| Formula | Space group | Theory | Result |
|---|---|---|---|
| hexagonal intermetallic La6FeGa2 | No. 189 | r2SCAN meta-GGA | formation enthalpy -0.3 eV atom⁻¹ |
| cubic manganese chromium telluride (MnCr2Te4) | No. 227 | r2SCAN+rVV10 | V/N 27 Å³ per atom |